At the harmonic transition-state theory on r2SCAN+rVV10//rev-vdW-DF2 level, the reaction Ni(iPr-dad)2* → Ni(CH3CH(CH3)NCHCHNC(CH3)CH3)(iPr-dad)* + H* on Al/Ni-terminated NiAl(110) precovered with 1.8 CH3CH(CH2)CH3 per nm² (1.64 nm² cell, iPr-dad: 1,4-diisopropyl-1,4-diazabutadiene) (remark: the same calculation in rev-vdW-DF2 missed its lab check on clean surfaces' barriers; any barrier to entering the layer is left out; may be too fast, as any rise to the separated fragments isn't counted) shows a log10 of the reaction probability per collision from the gas (300 °C, if the layer doesn't block it) of -2.3. According to harmonic transition-state theory on optB88-vdW//rev-vdW-DF2, the surface reaction HCOOH(ads) → HCO(ads) + OH(ads) on CO-covered Ir(111) (3.9 CO per nm²) (lateral cell area: 1.03 nm²) (remark: the same calculation in rev-vdW-DF2 missed its lab check on clean surfaces' barriers; any barrier to entering the layer is left out) has a log10 of the reaction probability per collision from the gas (300 °C, if the layer doesn't block it) of -3.2. According to harmonic transition-state theory on rev-vdW-DF2, the reaction Ru(CH2CHCHCH2)(CO)3* → Ru(CH2CHCHCH)(CO)3* + H* on Ru(0001) precovered with 7.5 NH per nm² (1.59 nm² cell) (remark: this method missed its lab check on clean surfaces' barriers; the layer has a lower arrangement that the search missed; may be too fast, as any rise to the separated fragments isn't counted) has a log10 of the reaction probability per collision from the gas (300 °C, if the layer doesn't block it) of 0.0. At the harmonic transition-state theory on r2SCAN+rVV10//rev-vdW-DF2 level, the dissociation of adsorbed Al(C2H5)3 into adsorbed Al(C2H5)2 and C2H5 on the Al/Sc-terminated Al3Sc(111) surface bearing 2.5 acetylacetonate (acac) per nm² (2.03 nm² cell, acac: acetylacetonate) (remark: the same calculation in rev-vdW-DF2 missed its lab check on clean surfaces' barriers; the layer rearranges into a higher form than its reference, and a lower one may exist; any barrier to entering the layer is left out; may be too fast, as any rise to the separated fragments isn't counted) shows a log10 of the reaction probability per collision from the gas (300 °C, if the layer doesn't block it) of -1.2. At the harmonic transition-state theory on r2SCAN+rVV10//rev-vdW-DF2 level, MoO2Cl2* → MoOCl2* + O* on tetragonal MoSi2(112), Si-terminated, 4.0 N(CH3)2 nm⁻² precoverage (lateral cell area: 1.24 nm²) (remark: the same calculation in rev-vdW-DF2 missed its lab check on clean surfaces' barriers; the surface itself rearranges; any barrier to entering the layer is left out; may be too fast, as any rise to the separated fragments isn't counted) shows a log10 of the reaction probability per collision from the gas (300 °C, if the layer doesn't block it) of 0.0. According to harmonic transition-state theory on RPBE//rev-vdW-DF2, the reaction Cu(hfac)(cod)* → Cu(CF3C(O)CC(CF3)O)(cod)* + H* on Al-terminated θ-CuAl2(001) precovered with 1.6 CH3CH(CH2)CH3 per nm² (1.83 nm² cell, cod: 1,5-cyclooctadiene, hfac: hexafluoroacetylacetonate) (remark: the layer has a lower arrangement that the search missed; the layer rearranges into a lower form than its reference; may be too fast, as any rise to the separated fragments isn't counted) has a log10 of the reaction probability per collision from the gas (300 °C, if the layer doesn't block it) of -19.5. According to harmonic transition-state theory on rev-vdW-DF2, the reaction Mo(C6H6)2* → Mo(cyclo[CCHCHCHCHCH])(C6H6)* + H* on Mo(321) precovered with 10.8 H per nm² (lateral cell area: 1.67 nm²) (remark: this method missed its lab check on clean surfaces' barriers; may be too fast, as any rise to the separated fragments isn't counted) has a log10 of the reaction probability per collision from the gas (300 °C, if the layer doesn't block it) of 0.0. At the harmonic transition-state theory on optB88-vdW//rev-vdW-DF2 level, the reaction Si3H8* → SiH3SiH2* + SiH3* on Si-terminated C54-TiSi2(111) precovered with 3.9 (Cp) per nm² (lateral cell area: 1.82 nm²) (remark: the same calculation in rev-vdW-DF2 missed its lab check on clean surfaces' barriers; the layer has a lower arrangement that the search missed; the saddle has no imaginary mode on a rigid slab; the layer rearranges into a higher form than its reference, and a lower one may exist; DFT didn't follow the whole path) shows a log10 of the reaction probability per collision from the gas (300 °C, if the layer doesn't block it) of -22.9. At the harmonic transition-state theory on optB88-vdW//rev-vdW-DF2 level, the reaction RhCl(PF3)2* → Rh(PF3)2* + Cl* on Rh(211) precovered with 7.9 CH3 per nm² (1.78 nm² cell) (remark: the same calculation in rev-vdW-DF2 missed its lab check on clean surfaces' barriers; the barrier may be too high, as the path starts above the reactants' lowest state; the saddle has no imaginary mode on a rigid slab; the layer rearranges into a higher form than its reference, and a lower one may exist; the search may have missed a lower arrangement of the layer; may be too fast, as any rise to the separated fragments isn't counted) shows a log10 of the reaction probability per collision from the gas (300 °C, if the layer doesn't block it) of -5.8. At the harmonic transition-state theory on rev-vdW-DF2 level, the reaction HF* → F* + H* on Al-terminated Al3Ta(110) precovered with 17.2 F per nm² (1.4 nm² cell) (remark: this method missed its lab check on clean surfaces' barriers; the layer has a lower arrangement that the search missed; the surface itself rearranges; counts from the reactant's rearranged layer; the top may be too high, as its layer is in a higher form than the reactant's; may include a further rebuilding of the surface; the layer is metastable) shows a log10 of the reaction probability per collision from the gas (300 °C, if the layer doesn't block it) of -8.4. At the harmonic transition-state theory on RPBE//rev-vdW-DF2 level, the reaction SiH4* → SiH3* + H* on Si-terminated Mo3Si(110) precovered with 17.7 F per nm² (1.35 nm² cell) (remark: the barrier may be too high, as the path starts above the reactants' lowest state; the surface itself rearranges; the layer rearranges into a higher form than its reference, and a lower one may exist) shows a log10 of the reaction probability per collision from the gas (300 °C, if the layer doesn't block it) of -30.8. At the harmonic transition-state theory on optB88-vdW//rev-vdW-DF2 level, the surface reaction SiH3N(CH3)2* → SiH2N(CH3)2* + H* over PtSi(011), Si-terminated, axes b < a < c, with a preadsorbed F density of 5.1 per nm² (lateral cell area: 1.58 nm²) (remark: the same calculation in rev-vdW-DF2 missed its lab check on clean surfaces' barriers; the surface itself rearranges; the layer rearranges into a higher form than its reference, and a lower one may exist; any barrier to entering the layer is left out; DFT didn't follow the whole path; may be too fast, as any rise to the separated fragments isn't counted) shows a log10 of the reaction probability per collision from the gas (300 °C, if the layer doesn't block it) of -3.2. At the harmonic transition-state theory on RPBE//rev-vdW-DF2 level, surface Co(CO)3(NO) splitting into Co(CO)2(NO) and CO, all adsorbed, on Co/Si-terminated CoSi(100) precovered with 5.1 CH3 per nm² (lateral cell area: 1.17 nm²) (remark: the barrier may be too high, as the path starts above the reactants' lowest state; the layer rearranges into a higher form than its reference, and a lower one may exist; any barrier to entering the layer is left out; may be too fast, as any rise to the separated fragments isn't counted) shows a log10 of the reaction probability per collision from the gas (300 °C, if the layer doesn't block it) of -17.3. According to harmonic transition-state theory on optB88-vdW//rev-vdW-DF2, the reaction SiH3CH3* → CH3* + SiH3* on Ni-terminated δ-Ni2Si(100) (axes b < a < c) precovered with 2.9 CH2CHCH2 per nm² (1.05 nm² cell) (remark: the same calculation in rev-vdW-DF2 missed its lab check on clean surfaces' barriers; the barrier may be too high, as the path starts above the reactants' lowest state; the layer rearranges into a higher form than its reference, and a lower one may exist; an earlier saddle may be higher) has a log10 of the reaction probability per collision from the gas (300 °C, if the layer doesn't block it) of -5.1. According to harmonic transition-state theory on rev-vdW-DF2, the reaction Rh(CH2CHCH2)(CO)2* → Rh(CH2CCH2)(CO)2* + H* on Si-terminated MnP-type RhSi(011) (axes b < a < c) precovered with 7.6 I per nm² (1.58 nm² cell) (remark: this method missed its lab check on clean surfaces' barriers; may be too fast, as any rise to the separated fragments isn't counted) has a log10 of the reaction probability per collision from the gas (300 °C, if the layer doesn't block it) of -24.3. At the harmonic transition-state theory on RPBE//rev-vdW-DF2 level, the dissociation of adsorbed H2O into adsorbed OH and H on O-covered, Si-terminated tetragonal WSi2(112) (14.5 O nm⁻²) (lateral cell area: 1.24 nm²) (remark: the layer has a lower arrangement that the search missed; the surface itself rearranges; the layer rearranges into a higher form than its reference, and a lower one may exist; may include a further rebuilding of the surface; any barrier to entering the layer is left out; only an estimate, as no saddle converged) shows a log10 of the reaction probability per collision from the gas (300 °C, if the layer doesn't block it) of -9.7.